Simulation summary

GFN1-xTB (tight binding) run on ordered Ge0.75Si0.25 (P2_1/m, no. 11), biaxially strained by -1% in the (001) plane finished: lowest optical phonon at the zone centre (negative if imaginary) = 46.04 cm⁻¹